Calculations on C-site F (F_C) in 4H-silicon carbide (4H stacking, hexagonal C position, Q = -1, F relaxed off-centre, free-carrier scattering not included, N_def = 1·10²⁰ cm⁻³, orientation-averaged) with PBEsol (partly with r2SCAN force constants) + T-matrix and Boltzmann transport (remark: the same calculation in r2SCAN missed its lab check on dopants that give free carriers; from a small supercell, whose images affect the defect strongly) yield a lattice thermal conductivity κL at room temperature in the mass-only approximation for defect scattering of 412 W m-1 K-1.